With LDA, we obtain for GaB2P3 in P3m1 a heat of formation of -0.21 eV per atom.

With vdW-DF-C09, we obtain for ordered Sc0.5In0.5N in R3m (remark: doubtful: it includes the strain energy of another functional's geometry) a heat of formation of -1.11 eV per atom.

Calculations on LaSnPb2 in P4/mmm with SCAN yield a heat of formation of -0.63 eV per atom.

Calculations on Nb2CGa MAX phase in P63/mmc with PBEsol yield a heat of formation of -0.62 eV per atom.

With PET-MAD-S 1.6 (machine-learned potential), we obtain for TaNb2 in Fd-3m a heat of formation of 0.13 eV per atom.

With PET-OMat-S (machine-learned potential), we obtain for ordered Ta0.5Nb0.5 in Pm-3m a heat of formation of 0.00 eV per atom.

With PET-OMAD-S (machine-learned potential), we obtain for GaAl2PN2 in P3m1 a heat of formation of -0.64 eV per atom.

Calculations on Ta3TiC4 in Pm-3m with PBE yield a heat of formation of -0.76 eV per atom.

Calculations on Nb2AlC MAX phase with PBE yield a heat of formation of -0.60 eV per atom.

Calculations on HfTi2CN2 in P-3m1 with PBE yield a heat of formation of -1.56 eV per atom.

Calculations on TiAlRu2 in P4/mmm with SevenNet-l3i5 (machine-learned potential) yield a heat of formation of -0.77 eV per atom.

Calculations on RhIrAgCu in P3m1 with PET-MAD-S 1.6 (machine-learned potential) yield a heat of formation of 0.14 eV per atom.

With PBE, we obtain for Hf2Au in I4/mmm a heat of formation of -0.45 eV per atom.

With optB88-vdW, we obtain for K3Ba in Fm-3m a heat of formation of 0.10 eV per atom.

With PET-OMAD-S (machine-learned potential), we obtain for TaW3 in Cmmm a heat of formation of -0.03 eV per atom.

With PBEsol, we obtain for L21 TiFe2Sn a heat of formation of -0.37 eV per atom.

With PBEsol, we obtain for half-Heusler TaFeSb a heat of formation of -0.36 eV per atom.

With PBEsol, we obtain for half-Heusler LuNiSb in F-43m a heat of formation of -0.90 eV per atom.

With PBEsol, we obtain for AuCu3-type ScIn3 a heat of formation of -0.37 eV per atom.

With r²SCAN, we obtain for ZrMoC in I41md a heat of formation of -0.37 eV per atom.

Calculations on Mo2CoNi in Pmmm with PBEsol yield a heat of formation of -0.02 eV per atom.

With r²SCAN, we obtain for HfRuNiSi2 in I-4m2 a heat of formation of -0.75 eV per atom.

Calculations on Y3ScSb4 in Pm-3m with PBEsol yield a heat of formation of -1.12 eV per atom.

With PET-MAD-S 1.6 (machine-learned potential), we obtain for Zr2As2S in P-3m1 a heat of formation of -1.08 eV per atom.